First-principles data

Calculations on a (100)-oriented surface of GaInPAs (space group Pmm2) (film 10.1 angstroms in thickness) with HSE yield a CBM depth below vacuum of 4.0 eV.
With r²SCAN, we obtain for the neutral S self-interstitial (S_i) in MoW3S5Te3 (space group Pm) (24-site supercell, all Δμ = 0 relative to the elemental phases) (remark: doubtful: it includes the strain energy of another functional's geometry) a formation energy E_f of 1.5 eV.
Calculations on Zr replacing Hf (Zr_Hf) (8-fold site) in Ir3Hf5 (space group P6_3/mcm) (substitution level 1/20) with r2SCAN+SOC (remark: doubtful: it includes the strain energy of another functional's geometry) yield a substitution energy E_sub of 0.1 eV.
With HSE, we obtain for a (110)-oriented surface of PdKCsH2 (space group I4mm) (film 6.0 angstroms in thickness) an IP of 3.2 eV.
With r²SCAN, we obtain for Mo replacing Ti (Mo_Ti) (next to 12 Nb and 2 Ti) in Nb13Ti3 (space group Amm2) (substitution level 1/6) a unit-cell parameter a of 6.588 Å, a b lattice parameter of 9.328 Å, a lattice parameter c of 9.258 Å, a mean distance between the dopant and its 14 nearest neighbours of 3.029 Å and a ΔV_atom/V_atom of -0.432 %.
With GGA-PBEsol, we obtain for Ge replacing Ga (Ge_Ga) in Ga2CuTa (space group P4/mmm) (substitution level 1/16) an electronic density of states near the Fermi level (within about 0.4 eV) of 0.272 states/eV per atom.
With r²SCAN, we obtain for a (10-10)-oriented surface of Ga2RuY6 (space group P-62m) (film 13.4 angstroms in thickness) a surface energy σ of 1.1 J/m^2.
Calculations on a (11-20)-oriented surface of SnV2O6 (space group P-31m) (film 4.9 angstroms in thickness) with HSE yield a theoretical energy gap of 2.4 eV.